Computed values

At the PET-OMat-S (machine-learned potential) level, B2NP (P-4m2) shows a lowest optical phonon frequency at Γ (imaginary shown as negative) of 253.8 1/cm.